## LuSi in Cmcm, exactly stoichiometric
PBEsol + transition-state theory with r2SCAN vibrations results
remark: the same calculation in r2SCAN missed its lab check on diffusion in compounds; a lower path may exist
Ea(Df.u., ∥ c, 300 °C) for net transport of whole formula units, non-tracer: 4.51 eV
common logarithm of the c-axis net-transport diffusivity (not the tracer value) of whole formula units in cm²/s at 100 °C: -61.5
common logarithm of the c-axis net-transport diffusivity (not the tracer value) of whole formula units in cm²/s at 300 °C: -40.2
common logarithm of the c-axis net-transport diffusivity (not the tracer value) of whole formula units in cm²/s at 400 °C: -34.3

## AlRe2 in I4/mmm, Al-rich by 0.2 at.%
PBEsol + transition-state theory with an assumed prefactor results
remark: the same calculation in r2SCAN missed its lab check on diffusion in compounds; the path's top is no true saddle, so the barrier is a little low; a lower path may exist
Arrhenius activation energy of the basal-plane mass-transport diffusion coefficient of complete formula units (not a tracer coefficient) at 300 °C: 4.31 eV
log10[Df.u. (cm² s⁻¹)] for net mass transport, not tracer diffusion, at 100 °C, ⊥ c: -60.3
log10[Df.u. (cm² s⁻¹)] for net mass transport, not tracer diffusion, at 300 °C, ⊥ c: -40.0
log10[Df.u. (cm² s⁻¹)] for net mass transport, not tracer diffusion, at 400 °C, ⊥ c: -34.3

## AuAl in P21/m, 0.2 at.% excess Au, cell with β = 92°
r2SCAN + transition-state theory with r2SCAN vibrations results
remark: this method missed its lab check on diffusion in compounds; a lower path may exist
diffusion activation energy Q in the b direction at 300 °C for net transport of entire formula units (not tracer diffusion): 0.83 eV
log10 Db of whole formula units (Db in cm²/s, net transport along b, not tracer) at 100 °C: -16.8
log10 Db of whole formula units (Db in cm²/s, net transport along b, not tracer) at 300 °C: -12.8
log10 Db of whole formula units (Db in cm²/s, net transport along b, not tracer) at 400 °C: -11.8
D0,b(formula unit), net transport, not tracer: 3e-06 cm²/s
diffusional activation volume, net transport of stoichiometric formula units rather than tracer, b direction: 0.65 atomic volumes

## AlCu in C2/m, exact stoichiometry, axes chosen so that β = 125°
r2SCAN + transition-state theory with r2SCAN vibrations results
remark: this method missed its lab check on diffusion in compounds; leaves out a mechanism that could be faster; a lower path may exist
diffusion activation energy Q in the b direction at 300 °C for net transport of entire formula units (not tracer diffusion): 1.89 eV
log10 Db of whole formula units (Db in cm²/s, net transport along b, not tracer) at 100 °C: -26.3
log10 Db of whole formula units (Db in cm²/s, net transport along b, not tracer) at 300 °C: -17.4
log10 Db of whole formula units (Db in cm²/s, net transport along b, not tracer) at 400 °C: -15.0
D0,b(formula unit), net transport, not tracer: 0.1 cm²/s
diffusional activation volume, net transport of stoichiometric formula units rather than tracer, b direction: 0.36 atomic volumes

## ZrSi2 in Cmcm, Si-rich by 0.2 at.%
RPBE + transition-state theory with r2SCAN vibrations results
remark: the same calculation in r2SCAN missed its lab check on diffusion in compounds; a lower path may exist
Ea(Df.u., ∥ c, 300 °C) for net transport of whole formula units, non-tracer: 3.81 eV
common logarithm of the c-axis net-transport diffusivity (not the tracer value) of whole formula units in cm²/s at 100 °C: -51.8
common logarithm of the c-axis net-transport diffusivity (not the tracer value) of whole formula units in cm²/s at 300 °C: -33.8
common logarithm of the c-axis net-transport diffusivity (not the tracer value) of whole formula units in cm²/s at 400 °C: -28.8

## Al3Zr4 in P6/mmm, Al-rich by 0.2 at.%
r2SCAN + transition-state theory with r2SCAN vibrations results
remark: this method missed its lab check on diffusion in compounds; leaves out a mechanism that could be faster; a lower path may exist
Arrhenius activation energy of the basal-plane mass-transport diffusion coefficient of complete formula units (not a tracer coefficient) at 300 °C: 4.59 eV
log10[Df.u. (cm² s⁻¹)] for net mass transport, not tracer diffusion, at 100 °C, ⊥ c: -63.7
log10[Df.u. (cm² s⁻¹)] for net mass transport, not tracer diffusion, at 300 °C, ⊥ c: -42.1
log10[Df.u. (cm² s⁻¹)] for net mass transport, not tracer diffusion, at 400 °C, ⊥ c: -36.1
pre-exponential factor of the net-transport (non-tracer) diffusion coefficient of whole formula units in the basal plane: 0.02 cm²/s
diffusional activation volume, net transport of stoichiometric formula units rather than tracer, in-plane (basal): 1.00 atomic volumes